Within DFT-PBEsol, ordered MgS0.2Se0.8 (space group R3m) is found to have a harmonic average of the effective mass of holes over crystal directions of 0.611 m_0, a VRH shear modulus G of 15.52 GPa, a Young's modulus E in the Hill approximation of 42.13 GPa, an elastic stiffness coefficient c11 of 75.21 GPa and an elastic stiffness coefficient c12 of 38.53 GPa.
Within DFT-HSE06, TaZr3Ti2N6 (space group P-3m1) is found to have a ΔE_f of -1.66 eV/atom.
Within PET-OMAD-S (machine-learned potential), zincblende Si0.5Ge0.5 (space group F-43m) is found to have a ΔE_f of 0.01 eV/atom.
BaIrPdO6 (space group P312) (under biaxial strain of -2.4% in the (0001) plane, other dimensions fixed) was studied in DFT-PBEsol (remark: doubtful: two programs disagree under PBEsol), where its D(E) averaged from about 0.2 eV below to about 0.2 eV above E_F equals 0.446 states/eV per atom.
CrO2 (space group Pa-3) was studied in DFT-r2SCAN, where its D(E) averaged from about 0.4 eV below to about 0.4 eV above E_F equals 0.225 states/eV per atom, its spin polarization near the Fermi level equals 100 % and its maximum site-projected spin moment equals 2.172 μ_B.
Within DFT-PBEsol, Al2In (space group Pmmn) is found to have a volume per atom of 19.7 Å^3/atom.
Within evGW@r2SCAN, ordered In0.2Ga0.8N (space group I-4m2) is found to have a calculated E_g (direct) of 2.332 eV. Experimentally, In0.2Ga0.8N (alloy, P63mc) has a band gap of 2.4 eV (film, 298 K, n-type, corrected for Fermi energy using interpolated electron mass, resonant Raman scattering).
Within rev-vdW-DF2, LiMgPtP (space group F-43m) is found to have a D(E) averaged from about 0.2 eV below to about 0.2 eV above E_F of 0.137 states/eV per atom.
Within DFT-PBEsol, NiCo2SiGe (space group P-6m2) (at p = 12 GPa) is found to have a calculated VBM–CBM gap of 0.00 eV.
Within PET-OMat-S (machine-learned potential), MgTaF6 (space group Fm-3m) is found to have a lowest Γ-point phonon frequency excluding acoustic modes (imaginary reported as negative) of -30.96 cm^-1.
Cd2OS (space group P3m1) (at 1.5 GPa) was studied in DFT-HSE06, where its calculated VBM–CBM gap equals 0.57 eV.
Within PET-OMAD-S (machine-learned potential), Cu3Zn (space group I4/mmm) is found to have a ΔE_f of -0.08 eV/atom. As measured, Cu3Zn (phase not stated) has a formation enthalpy of -30.1 kJ/mol (298 K).
Within DFT-HSE06, ZrNbSi2 (space group P21/m) is found to have a lowest Γ-point phonon frequency excluding acoustic modes (imaginary reported as negative) of 141.1 cm^-1.
α-Sn (space group Fd-3m) (biaxial ε_∥ = +1%, (110) plane) was studied in PBEsol+D3(BJ), where its lowest Γ-point phonon frequency excluding acoustic modes (imaginary reported as negative) equals 188.8 cm^-1.
Within BLYP, LuPt2Si2 (space group I4/mmm) is found to have a calculated VBM–CBM gap of 0.00 eV.
BaBeSnO4 (space group Cm) was studied in MGGAC, where its calculated VBM–CBM gap equals 3.65 eV.
Within DFT (LDA), Ga2Al3O8 (space group C2/m) (biaxial ε_∥ = +2%, (010) plane) is found to have a D(E) averaged from about 0.4 eV below to about 0.4 eV above E_F of 0.414 states/eV per atom.
MgZr3O (space group Pm-3m) was studied in MACE-MPA-0 (machine-learned potential), where its ΔE_f equals -1.09 eV/atom.
GaBNP (space group Pmc21) was studied in DFT (LDA), where its ΔE_f equals -0.47 eV/atom.
SrMgF4 (space group I41/a) was studied in DFT-PBEsol, where its ΔE_f equals -3.69 eV/atom.
Within DFT-PBEsol, RuWN (space group Imma) is found to have a D(E) averaged from about 0.2 eV below to about 0.2 eV above E_F of 0.633 states/eV per atom, a direction-averaged Drude plasma frequency of 4.142 eV and a directionally averaged resistivity–mean free path product of 10.79 10⁻¹⁶ Ω m².
LiSr2CuO4 (space group P4/mmm) was studied in SevenNet-0 (machine-learned potential), where its elastic stiffness coefficient c44 equals 36.18 GPa, its ν_H equals 0.280, its isotropic aggregate V_P equals 5.569 km/s, its polycrystalline transverse sound velocity equals 3.080 km/s and its elastic-constant Debye temperature T_D equals 428.4 K.
Within DFT-HSE06, rocksalt MgSe (space group Fm-3m) (-1.5% [111] uniaxial strain) is found to have a calculated VBM–CBM gap of 2.55 eV. When unstrained MgSe (zincblende, F-43m) is measured, the band gap is 4.0 eV.
ordered RbSbS0.5TeSe0.5 (space group P1) was studied in r2SCAN+D3(BJ) (remark: doubtful), where its harmonic average of the effective mass of holes over crystal directions equals 1.290 m_0.
ordered GeS0.5Te0.5 (space group Cm) (biaxial ε_∥ = +1%, (001) plane) was studied in mTASK, where its calculated E_g (direct) equals 0.911 eV.
Within Stillinger-Weber (force field), ordered Cd0.25Zn0.75Se0.25Te0.75 (space group Amm2) is found to have a VRH shear modulus G of 23.90 GPa, a Young's modulus E in the Hill approximation of 62.62 GPa, a ν_H of 0.310, an isotropic aggregate V_P of 3.915 km/s, a polycrystalline transverse sound velocity of 2.054 km/s and an elastic-constant Debye temperature T_D of 224.6 K.
Within DFT-HSE06, Cs2AuCl (space group P4/mmm) is found to have an a of 4.251 angstrom, a c of 8.672 angstrom, a crystal density of 5.280 g/cc and an avg. NN distance r_NN of 3.673 angstrom.
Within DFT-r2SCAN, ordered Rb0.5K0.5AuS (space group Amm2) is found to have a mean clamped-ion dielectric constant of 4.234 and a n_avg (long-wavelength limit, mean over directions) of 2.058.
Within DFT-PBEsol, BaMgBiF (space group P4/nmm) (biaxial ε_∥ = -2%, (001) plane) (remark: doubtful) is found to have an ε(0) of 16.2.
Within DFT-PBEsol, VTiSn2C4 (space group P3m1) (on the lattice of HfTiSn2C4) (remark: without LO-TO splitting) is found to have a top zone-centre optical mode of 642 cm^-1.
Mg4ZnGa (space group I422) was studied in AM05, where its volume per atom equals 19.8 Å^3/atom.
ordered AlAs0.2Sb0.8 (space group Imm2) (at p = 2 GPa) was studied in DFT-r2SCAN, where its volume per atom equals 27.2 Å^3/atom.